Simulation summary

formula	symmetry	system	theory	magnetic moment per atom [μB/atom]
PdCo2GeSi2	#99	at 4 GPa	GGA-PBEsol	0.1